a collision-limit estimate on CCSD(T)//PBE0-D3(BJ) run on gas-phase reaction ZnMeEt → ZnMe + Et (remark: not checked against measurements) finished: log10 of an upper bound on the high-pressure rate constant in s⁻¹ (200 °C) = -14.2, log10 of an upper bound on the high-pressure rate constant in s⁻¹ (300 °C) = -8.5, log10 of an upper bound on the high-pressure rate constant in s⁻¹ (400 °C) = -4.5
HSE06 (relaxed in HSE06) + transition-state theory with r2SCAN prefactors run on H_i in amorphous InGaZnO₄ with a low mass density of 5.24 g/cm³, 168-atom model no. 8 (remark: a learned potential made the glass; the activation energy is too high, to judge by measurements) finished: log10 of the defect's diffusivity in cm²/s (charge +1, at 100 °C) = -22.6, log10 of the defect's diffusivity in cm²/s (charge +1, at 200 °C) = -18.2, log10 of the defect's diffusivity in cm²/s (charge +1, at 300 °C) = -15.4, log10 of the defect's diffusivity in cm²/s (charge +1, at 400 °C) = -13.4
r2SCAN meta-GGA run on Al₂O₃/GaN(0001) interface with a nearby oxygen vacancy, a-Al₂O₃/GaN(0001) Ga-face, interface 1, 3.6 Å into the a-Al₂O₃, site bonded to 3 Al (remark: one site in one model; shallow levels aren't counted; a lower structure may be missing) finished: stable charge with the Fermi level at the VBM of GaN = 2 e, stable charge with the Fermi level at the CBM of GaN = 0.00 e
r2SCAN-D4//PBE0-D3(BJ) run on gas-phase reaction Al(N(CH3)2)Cl2 → Al(N(CH3)2)Cl + Cl (remark: not checked against measurements) finished: reaction enthalpy at 298 K = 486.0 kJ/mol
r2SCAN+rVV10 run on Pca2₁ Hf₀.₅Zr₀.₅O₂ with 3.12% Ca on cation sites, compensated by vacancies on 1.56% of O sites, single-domain (111) epitaxial film at +2% in-plane biaxial strain, single Zr₁₆Hf₁₅CaO₆₃ SQS, 1 ∥ long axis, 3 ∥ polarization defined relative to the fluorite phase (remark: not checked against measurements) finished: elastic constant C11 = 300 GPa, elastic constant C22 = 373 GPa, elastic constant C33 = 376 GPa, elastic constant C23 = 117 GPa, elastic constant C13 = 87 GPa, elastic constant C12 = 115 GPa
ωB97M-V//ωB97X-D3(BJ) run on gas-phase electron-impact dissociative ionization CH₂ClCH₂Cl + e⁻ → H⁺ + CH₂ClCHCl + 2e⁻, parent molecule: 1,2-dichloroethane finished: thermochemical threshold energy at 0 K = 17.55 eV
transition-state theory on HSE06-D3(BJ)//r2SCAN+rVV10 run on dried a-SiO₂ with strained, exposed Si sites and 1.4 free OH/nm², reaction [C4H9S]* + Hf(NMe2)4 → NMe2* + [C4H9S]Hf(NMe2)3 (Hf(NMe2)4 = tetrakis(dimethylamido)hafnium) at a full inhibitor layer of butanethiol (bound by BuSH → C4H9S* + H*; 0.7 per nm²), 1.45 nm² surface unit cell, gas-phase pressure of 10 Pa (remark: not checked against measurements; an unconfirmed saddle; one patch of a glass that a learned potential made; the separated products may be too high; the slab has a lower form; with estimated vibrations) finished: log10 of the net rate per site in s⁻¹, ignoring competing reactions (150 °C) = -7.3, log10 of the net rate per site in s⁻¹, ignoring competing reactions (250 °C) = -4.4, log10 of the net rate per site in s⁻¹, ignoring competing reactions (350 °C) = -4.8
RPBE//r2SCAN+rVV10 run on Mo(110), with half a layer of O in threefold hollows (2×1), after adsorbing 7.2 Cl per nm², 1.12 nm² cell (remark: a rebuilt layer, which a real surface needn't reach; r2SCAN+rVV10 missed its lab check on level shifts) finished: work function = 4.92 eV, change in work function from the unmodified surface = 0.02 eV
r2SCAN-D4/SMD//B3LYP-D4 with no outer waters run on [SiO(C₆H₄O₂)(OH)₂]²⁻ + C₆H₆O₂ ⇌ [Si(C₆H₄O₂)₂(OH)₂]²⁻ + H₂O in water, ligand, in any protonation state: catecholate (remark: not checked against measurements, and ωB97M-V/SMD's mean absolute error on binding constants is 8.1 log units) finished: log10 of the equilibrium constant at 25 °C = 11.1
scalar-relativistic ωB97M-V run on free pair of neutral molybdenum and gold atoms, zero of energy at infinitely separated atoms, lowest electronic state obtained (remark: not checked against measurements) finished: interaction energy (0.8 Å apart) = 703.9 eV, interaction energy (0.9 Å apart) = 422.0 eV, interaction energy (1 Å apart) = 258.5 eV, interaction energy (1.1 Å apart) = 161.2 eV, interaction energy (1.2 Å apart) = 102.1 eV, interaction energy (1.3 Å apart) = 65.44 eV
rev-vdW-DF2 run on CH₃CH₂CH₂C adsorbed on the W (110) facet (remark: this method missed its lab check) finished: formation energy (against CH4(g) and H2(g)) = 1.49 eV
PBEsol (partly with r2SCAN force constants) + T-matrix and Boltzmann transport run on cubic MgO [Fm3̄m], Gd-on-Mg substitution, net charge +1 per defect, number density 1 x 10^20/cm^3, scattering by free charge carriers excluded (remark: the same calculation in r2SCAN missed its lab check on dopants that give free carriers; the defect's scattering is probably a little low) finished: mean phonon-defect scattering rate (2 THz) = 4.4 ns⁻¹, mean phonon-defect scattering rate (3 THz) = 67 ns⁻¹, mean phonon-defect scattering rate (4 THz) = 430 ns⁻¹, mean phonon-defect scattering rate (6 THz) = 88 ns⁻¹, mean phonon-defect scattering rate (8 THz) = 110 ns⁻¹, mean phonon-defect scattering rate (12 THz) = 200 ns⁻¹
GGA-PBEsol run on otherwise H-covered Si(001)-2×1, band of the rock of SiH2 bonded to C and Ge (mixed with the rock of CH3 bonded to Si; one mode per cell) at the reacting site after the step SiH3CH3(g) → SiH2CH3* + H* (at the two atoms of one dimer (bare Ge and bare Ge)), 2.4 nm² cell (remark: not checked against measurements; the product may have lower forms; rough, from few k-points) finished: infrared intensity (per cell, summed over both in-plane directions) = 0.0 km/mol
GGA-PBEsol run on Rh cluster with 6 atoms on Rh(111), energetically best mounded or standing shape finished: shortest Rh-Rh distance within the cluster = 2.48 Å, shortest distance to a surface Rh atom = 2.46 Å, net Bader charge on the cluster = 0.05 e, net Hirshfeld spin moment on the cluster = 1.5 μB, adhesion energy against the free cluster frozen in this shape (positive if bound) = 14.06 eV
r2SCAN meta-GGA run on polar orthorhombic (Pca21) Hf0.5Zr0.5O2 with Ge on 6.25% of the cation sites, (001) film at -3% biaxial strain, one quasi-random Hf15Zr15Ge2O64 cell, single domain, axis 1 the long one and 3 along the polarization as counted from fluorite (remark: not checked against measurements; functionals disagree widely) finished: piezoelectric constant d33,f of a clamped film (along its normal) = -0.69 pm/V
ωB97M-V//ωB97X-D3(BJ) run on gaseous SiMe3(O2CH), name: (formato)trimethylsilane finished: change in the cation's energy on relaxing from the neutral's geometry = -1.23 eV
r2SCAN+rVV10//rev-vdW-DF2 run on SiH₃Cl(a) → SiH₂Cl(a) + H(a) on the Si-terminated (112) face of the tetragonal polymorph of MoSi₂ (remark: the same calculation in rev-vdW-DF2 missed its lab check) finished: activation barrier from the adsorbed reactant = 0.36 eV, energy of the transition state relative to the gas-phase reactant = 0.01 eV
RPBE ΔSCF on r2SCAN+rVV10 geometries run on gaseous tetraethoxysilane (Si(OEt)4), Si atom (bonded to 4 O), in the isolated-molecule limit finished: core-level Si 2p3/2 binding energy (from the vacuum level, calibrated to one measured line) = 107.31 eV, core-level Si 2p3/2 binding-energy shift (relative to Si bonded to 4 H in gaseous SiH4) = 0.21 eV
r2SCAN+rVV10 run on AlN(101̄0) with all Al on-top sites singly occupied by NH₂ and all N on-top sites by H, band of the bend of NH bonded to three Al (the higher in wavenumber of 2 such; one mode per cell) at the reacting site after the step N-H* + MoO2Cl2 → N-MoO2Cl* + HCl, 0.9 nm² per periodic cell (remark: the product may have lower forms) finished: harmonic wavenumber = 1030 cm-1, harmonic wavenumber with D in place of H = 777 cm-1
GGA-PBEsol run on cubic NiAl [Pm3̄m], ledge along [11̄1] on the (110)-oriented surface, Al atom coordinated by 12 atoms within 2.98 Å, non-reconstructed (3 2 1̄) vicinal with single-height steps separating terraces of width 5.8 Å finished: outward displacement from the bulk site (normal to the vicinal surface) = 0.14 Å, mean change in its bond lengths from the bulk = 0.7 %
r2SCAN meta-GGA run on a-InGaZnO (In:Ga:Zn = 2:2:1), O atom (bonded to 3 In; 3.07 Å from the defect) at interstitial H (charge -1; as a hydroxyl; nearest metals Ga at 2.7 Å, Zn at 2.7 Å, In at 2.9 Å, In at 2.9 Å and In at 3.1 Å) (remark: not checked against measurements; a learned potential made the glass; metals trap two of the electrons, and in HSE06 such forms are almost never as stable as charge +1; without the cell's charged background, about 0.2 eV higher per unit of positive charge; with the core hole its sign may differ) finished: initial-state O 1s binding-energy shift (relative to its element's mean in the defect-free film) = -0.47 eV, initial-state O 1s binding-energy shift (relative to the same atom without the defect) = -0.15 eV
ωB97M-V without VV10//ωB97X-D3(BJ) run on gaseous CuHF, name: fluorohydridocopper (remark: not checked against measurements) finished: mean static electronic polarizability = 3.99 Å³
HSE06 hybrid DFT run on substitutional Mg on the Mo site in freestanding 2H-MoTe₂ monolayer (remark: the spin is unsure; such sites, shapes and spins missed their lab check) finished: net spin moment (charge +1) = 3 μB, net spin moment (charge 0) = 4 μB
rev-vdW-DF2 run on transfer of one fluorine atom from adsorbed MoNF₃ to the Mo/N-terminated β-Mo₂N(001) surface to leave adsorbed MoNF₂ (remark: this method missed its lab check) finished: activation barrier from the adsorbed reactant = 0.80 eV